crystal & space group & system & functional & remark & result \\
\hline
beta-gallium sesquioxide & - & pair made of a missing O atom and a Sn-on-Ga substitution & r²SCAN & at or just beyond a band edge in HSE06 & E(-1/+1) - E_VBM 3.38 eV \\
V-Mo-Au compound V2MoAu & P4/nmm & 197Au Mössbauer spectroscopy & r²SCAN & - & Au Mössbauer ΔEQ -1.19 mm/s; electric field gradient (EFG) Vzz at gold nuclei -11.2 ×10²¹ V/m²; asymmetry parameter η of the Au EFG tensor 0.00 \\
GaSb(100) (F-43m)/CuInTe2(001) (I-42d) stack, fit 2 & - & - & r2SCAN+rVV10 & - & work of separation W_sep 1.41 J/m^2; potential step due to the interface dipole 0.14 eV \\
Sr-Pd-Pt-Au compound Sr8PdPtAu2 & P2/m & - & r²SCAN & - & electric field gradient (EFG) Vzz at platinum nuclei -2.51 ×10²¹ V/m²; asymmetry parameter η of the Pt EFG tensor 0.86 \\
Sb2TeSe2 & R-3m & - & r2SCAN + spin-orbit coupling & The undoped crystal's own electrons and holes change the coefficient by 10 μV/K or more up to 10¹⁹ per cm³ at 600 K and up to 10²⁰ at 900 K, and the second set's often at heavier doping and lower temperature too. Those values, of which some even have their sign reversed, hang on the gap, and on giving electrons and holes the same relaxation time. r2SCAN usually makes a gap too narrow. HSE06 gives these bands a gap of 0.50 eV & intrinsic electrical conductivity divided by the relaxation time at 600 K 0.18 ×10¹⁸ per Ω m s; intrinsic electrical conductivity divided by the relaxation time at 900 K 1.3 ×10¹⁸ per Ω m s \\
Ag-Au-Al compound Ag7Au2Al2 & C2/m & 197Au Mössbauer spectroscopy & r²SCAN & - & Au Mössbauer ΔEQ -1.91 mm/s; electric field gradient (EFG) Vzz at gold nuclei -17.3 ×10²¹ V/m²; asymmetry parameter η of the Au EFG tensor 0.51 \\
Rb3La3PuSe8 (rubidium lanthanum plutonium selenide) & R-3m & - & r2SCAN+rVV10 & - & theoretical Eg^SOC 0.66 eV \\
Sc-Fe-Ag compound Sc4FeAg3 & P4/mmm & - & r²SCAN & - & B/G 3.06 \\
Ti-Co compound Ti5Co3 & P6_3/mcm & - & r2SCAN + spin-orbit coupling & - & magnetocrystalline anisotropy constant 0.059 MJ/m³; anisotropy energy E_ani 0.0051 meV per magnetic atom; total spin magnetisation (μ₀M_spin) 0.08 T \\
PtP2(100) (Pa-3) grown on Cu3NbS4(100) (P-43m) & - & - & r2SCAN+rVV10 with HSE06 band edges & this method missed its lab check & valence-band offset (PtP2 minus Cu3NbS4) 0.47 eV \\
ScIrAs (scandium iridium arsenide) & P-62m & - & r²SCAN & - & Ir quadrupolar coupling magnitude 128 MHz; Ir NQR frequency ν_NQR (highest line) 66.0 MHz \\
cobalt(II) fluorosulfate & P-3 & at 300 K & r2SCAN+U+rVV10 & - & phonon thermal conductivity in the a direction inside one 100 nm grain 2.7 W/m·K; κL ∥ b (within one 100 nm grain) 2.7 W/m·K; κL along c in a single 100 nm grain 0.76 W/m·K \\